Computed values

Within optB88-vdW, orthorhombic NbReMo2Se8 (space group Imm2, No. 44) is found to have a G_VRH of 28.71 GPa, a Young's modulus (Voigt–Reuss–Hill average) of 71.49 GPa and a Poisson's ratio (Hill) of 0.245.